Within HSE06, BiOPb4Sb (#107) (remark: without LO-TO splitting) is found to have a highest zone-center phonon frequency of 303 cm⁻¹. Sb3Se2 (#166) was studied in HSE06 (remark: without LO-TO splitting), where its highest zone-center phonon frequency equals 188 cm⁻¹. tungsten trioxide (#113) (-2.25% biaxial strain parallel to (100), zero out-of-plane strain) was studied in PBEsol (remark: without LO-TO splitting), where its highest zone-center phonon frequency equals 1037 cm⁻¹. Within r²SCAN, BaS4SrZr (#11) (remark: without LO-TO splitting) is found to have a highest zone-center phonon frequency of 416 cm⁻¹. Within MACE-MPA-0+D3(BJ) (machine-learned potential), Mg2BrI3 (Pm) (+3% uniaxial strain along [010], other dimensions held) (remark: without LO-TO splitting) is found to have a highest zone-center phonon frequency of 269 cm⁻¹. Within HSE06, AlInO3 (P63/mmc) (remark: without LO-TO splitting) is found to have a highest zone-center phonon frequency of 785 cm⁻¹. Within r²SCAN+D3(BJ), S2Se4Ta2W (#8) (remark: without LO-TO splitting) is found to have a highest zone-center phonon frequency of 399 cm⁻¹. BaLaO6SrTa (#8) was studied in PBEsol (remark: without LO-TO splitting), where its highest zone-center phonon frequency equals 767 cm⁻¹. γ-indium monoselenide (+2.25% shear deformation between [1-100] and [11-20]) was studied in PET-OMat-S+D3(BJ) (machine-learned potential) (remark: without LO-TO splitting), where its highest zone-center phonon frequency equals 221 cm⁻¹. When unstrained InSe (γ (3R), R3m) is measured, the highest zone-centre phonon is 225 cm⁻¹ (single crystal, A1 nonpolar mode, Raman scattering). NiPd (R-3m) (on the lattice of NiCu) was studied in r²SCAN (remark: without LO-TO splitting), where its highest zone-center phonon frequency equals 376 cm⁻¹. Within r²SCAN, AgCuGeHgSe4 (#82) (under biaxial strain of +0.5% in the (100) plane) (remark: without LO-TO splitting) is found to have a highest zone-center phonon frequency of 259 cm⁻¹. Within HSE06, hexagonal close-packed aluminum (+1.6% [0001] uniaxial strain, lateral dimensions fixed) (remark: without LO-TO splitting) is found to have a highest zone-center phonon frequency of 290 cm⁻¹. Within optB88-vdW, zirconium diselenide (#166) (remark: without LO-TO splitting) is found to have a highest zone-center phonon frequency of 238 cm⁻¹. Within PBEsol, AlMg3Sc3Zn2 (#189) (remark: without LO-TO splitting) is found to have a highest zone-center phonon frequency of 331 cm⁻¹. Within PET-OMat-S (machine-learned potential), NbP2Sb2Ti3 (#156) (remark: without LO-TO splitting) is found to have a highest zone-center phonon frequency of 407 cm⁻¹. NiSiO3 (R-3) (-0.75% uniaxial strain along [0001]) was studied in MACE-MPA-0 (machine-learned potential) (remark: without LO-TO splitting), where its highest zone-center phonon frequency equals 769 cm⁻¹. aluminum antimonate (#65) was studied in r²SCAN (remark: without LO-TO splitting), where its highest zone-center phonon frequency equals 822 cm⁻¹. Within r²SCAN+rVV10, SSeTi (#11) (remark: without LO-TO splitting) is found to have a highest zone-center phonon frequency of 360 cm⁻¹. Within PBEsol, Cd2GaLiS4 (#121) (under biaxial strain of -3% in the (001) plane) (remark: without LO-TO splitting) is found to have a highest zone-center phonon frequency of 377 cm⁻¹. Within PET-OMat-S (machine-learned potential), ZrAg2In (P2/m) (remark: without LO-TO splitting) is found to have a highest zone-center phonon frequency of 167 cm⁻¹. N3Nb2Ta (#123) was studied in WC (remark: without LO-TO splitting), where its highest zone-center phonon frequency equals 565 cm⁻¹. AuBa2O6Y (#225) was studied in PBEsol (remark: without LO-TO splitting), where its highest zone-center phonon frequency equals 730 cm⁻¹. Within r²SCAN, Br4Cl2Rb2Zr (#12) (in the Rb2TiCl2Br4 lattice) (remark: without LO-TO splitting) is found to have a highest zone-center phonon frequency of 312 cm⁻¹. Ba2RuRhGe2 (P-4m2) was studied in PBEsol (remark: without LO-TO splitting), where its highest zone-center phonon frequency equals 256 cm⁻¹. Within r²SCAN, Au2Ga (#194) (remark: without LO-TO splitting) is found to have a highest zone-center phonon frequency of 164 cm⁻¹. Within PET-OMat-S (machine-learned potential), AuPd2Zr (#139) (external pressure of 20 GPa) (remark: without LO-TO splitting) is found to have a highest zone-center phonon frequency of 213 cm⁻¹. SbSeY2 (#123) was studied in PBEsol (remark: without LO-TO splitting), where its highest zone-center phonon frequency equals 214 cm⁻¹. Within HSE06, Be5Se2Te3 (I-4m2) (remark: without LO-TO splitting) is found to have a highest zone-center phonon frequency of 572 cm⁻¹. Within r²SCAN, La2PtGa3 (Imm2) (remark: without LO-TO splitting) is found to have a highest zone-center phonon frequency of 243 cm⁻¹. Within HSE06, Au2KPSe4 (#23) (external pressure of 4.5 GPa) (remark: without LO-TO splitting) is found to have a highest zone-center phonon frequency of 455 cm⁻¹. NRuZr (#129) was studied in HSE06 (remark: without LO-TO splitting), where its highest zone-center phonon frequency equals 640 cm⁻¹. AgAl5 (#12) was studied in PBEsol (remark: without LO-TO splitting), where its highest zone-center phonon frequency equals 302 cm⁻¹.